formula  case  method  La–Cl bond length [Å]  La–O(hydroxide) bond distance [Å]  min. La–water bond length [Å]  maximum La–O(water) bond length [Å]
aqueous [LaCl(OH)(H2O)7]⁺  capped square antiprismatic, singlet  B3LYP-D4/C-PCM with no outer waters  3.019  2.460  2.645  2.832